Calculated properties

[HSE06] BN in #216, Ga-for-B substitution: r_min(Ga–N), charge state q = 0 = 1.78 angstrom, off-centre displacement of the Ga atom at charge 0 = 0.00 angstrom
[DD-RSH-CAM] Al7BN8 in #8, Ga-for-Al substitution, alloy with ordered site occupancy, 4b crystallographic site with 4 adjacent nitrogen atoms, 1.90 Å away on average (remark: this charge state isn't settled): r_min(Ga–N), charge state q = +3 = 1.81 angstrom, off-centre displacement of the Ga atom at charge +3 = 0.23 angstrom, r_min(Ga–N), charge state q = +2 = 1.85 angstrom, off-centre displacement of the Ga atom at charge +2 = 0.17 angstrom, r_min(Ga–N), charge state q = 0 = 1.90 angstrom, off-centre displacement of the Ga atom at charge 0 = 0.01 angstrom